Computed values

Within r²SCAN, CaRhAg (Imma) is found to have a heat of formation of -0.3 eV atom⁻¹.
NiPtO2 (R-3m) was studied in r2SCAN+U, where its magnetisation μ_0M equals 0.28 T and its spin polarisation at the Fermi level equals 79 %.
Within r²SCAN, Ti5VCo4 (P4/mmm) is found to have a magnetic moment per atom of 0.1 μB/atom.
Within r2SCAN+rVV10, C16H16N2O (P-1) is found to have an electron density-of-states effective mass of 8.7 mₑ, a conduction-band effective DOS at 300 K of 6.4e+20 per cm³, an energy of the next conduction band above the lowest one of 0.16 eV, a hole effective mass of 8.6 mₑ, an effective hole mass for density of states calculations of 5.9 mₑ and a valence band effective density of states N_v at 300 K of 3.6e+20 per cm³.
Hf3ZrC2Sb2 (P3m1) was studied in r²SCAN, where its Hf-5d N(E_F) per eV per Hf atom equals 0.50, its Zr-4d N(E_F) per eV per Zr atom equals 0.57, its C-2p N(E_F) per eV per C atom equals 0.093, its Sb-5s N(E_F) per eV per Sb atom equals 0.024 and its Sb-5p N(E_F) per eV per Sb atom equals 0.56.
Ag2GaAl (C2/c) was studied in r²SCAN, where its shear elastic modulus equals 36.7 GPa, its elastic modulus equals 97.2 GPa, its Poisson's ratio equals 0.32, its volumetric mass density equals 7.79 g cm⁻³, its K equals 91.5 GPa and its universal elastic anisotropy index equals 0.25.
Ba3Sr3NbO8 (R-3m) was studied in r²SCAN, where its stiffness coefficient c11 equals 127 GPa, its stiffness coefficient c12 equals 39.5 GPa, its stiffness coefficient c13 equals 52.8 GPa, its stiffness coefficient c33 equals 157 GPa, its stiffness coefficient c44 equals 41.6 GPa and its stiffness coefficient c14 equals -2.0 GPa.
Pt2Ag2B (P4/mbm) was studied in r²SCAN, where its average Bader volume of Pt equals 17.8 Å^3, its average Bader volume of Ag equals 16.8 Å^3 and its average Bader volume of B equals 7.5 Å^3.
Within r²SCAN, TaNi15Ge4 (P4/mmm) is found to have a n(Ta 5d) per atom summed over filled states of 4.1, an occupied Ta 5d band centre relative to E_F of -3.97 eV, a n(Ni 3d) per atom summed over filled states of 8.9, an occupied Ni 3d band centre relative to E_F of -2.22 eV, a n(Ge 4s) per atom summed over filled states of 1.5 and an occupied Ge 4s band centre relative to E_F of -9.98 eV.
YCo2AlC (Cmcm) was studied in r²SCAN, where its volume-normalised absorption cross-section of a small spherical particle in water over 400–700 nm equals 16 μm²/μm³ and its volume-normalised absorption cross-section of a small spherical particle in water over 700–1350 nm equals 5.7 μm²/μm³.
Ba2IrO3 (Immm) was studied in r²SCAN, where its volume-normalised absorption cross-section of a small spherical particle in water over 400–700 nm equals 18 μm²/μm³ and its volume-normalised absorption cross-section of a small spherical particle in water over 700–1350 nm equals 6.8 μm²/μm³.
La3Pt4Ge6 (P21/m) was studied in r²SCAN, where its Fermi-level density of states equals 0.37 per eV per atom.
Within r²SCAN, Ba2CaV2O8 (R-3m) is found to have a heat of formation of -3.1 eV atom⁻¹.
La2ScS3 (P-3m1) was studied in r²SCAN, where its heat of formation equals -2.3 eV atom⁻¹.
La6YSe8 (Fm-3m) was studied in r2SCAN+rVV10, where its heat of formation equals -2.3 eV atom⁻¹.
Cs2CrCl4 (dicesium chromium tetrachloride) (I4/mmm) was studied in HSE06, where its calculated bandgap equals 1.0 eV.
Within r2SCAN+rVV10, Ba5LaSe6 (C2/m) is found to have a stiffness coefficient c46 of 14.5 GPa.
ScHf2Co4Ge4 (Immm) was studied in r²SCAN, where its heat of formation equals -0.6 eV atom⁻¹.
Within r²SCAN, HfZr3Ge2 (Fmm2) is found to have a plasma frequency ω_p of 3.63 eV, a root-mean-square Fermi velocity of 4.71 ×10⁵ m/s, a resistivity–mean free path product (ρλ) of 19.1 ×10⁻¹⁶ Ω m², an ω_p,min of 2.78 eV, a maximum Drude plasma frequency of 4.88 eV and a product of resistivity and electron mean free path along the most favourable axis of 11.3 ×10⁻¹⁶ Ω m².
RuBr2Cl2 (Cmmm) was studied in r2SCAN+rVV10 shifted to the HSE06 gap, where its a-axis refractive index at 589 nm equals 3.26, its refractive index at 589 nm for light polarized along b equals 2.76 and its refractive index along the c axis at 589 nm equals 3.04.
Within r²SCAN, Co2Ni5Pt2 (C2/m) is found to have a ρ × λ (worst axis) of 9.95 ×10⁻¹⁶ Ω m² and a degree of transport spin polarisation of 52 %.
orthorhombic perovskite calcium manganate was studied in r2SCAN+U, where its stiffness coefficient c44 equals 117 GPa, its stiffness coefficient c55 equals 117 GPa and its stiffness coefficient c66 equals 129 GPa.
Ti2MnIn (P4/mmm) was studied in r²SCAN, where its volume scaling exponent of the magnetic moment equals 2.35 and its K equals 89.2 GPa.
Within r²SCAN, Li3ReH6 (Cmc21) is found to have a distance between the nearest rhenium and hydrogen atoms of 1.71 Å and a distance between the nearest lithium and hydrogen atoms of 1.84 Å.